| compound | system | method | remark | C_Q(¹¹⁵In) [MHz] |
|---|---|---|---|---|
| amorphous multicomponent oxide with In, Ga and Zn cations in a mole ratio of 1:3:6 | In atom (bonded to 6 O at 2.02 to 2.37 Å), pristine structure from quench run 3 | r2SCAN with semicore states | such values missed their lab check, which had only other elements; a learned potential made the glass | -311 |